GGA-PBEsol run on diffusion of phosphorus along the Σ3 (111)[11̄0] symmetrical tilt grain boundary in body-centered cubic molybdenum (remark: the same calculation in r2SCAN missed its lab check) finished: P interstitial(cy) migration barrier along [11̄0] = 2.24 eV, P interstitial(cy) migration barrier along [112̄] = 2.24 eV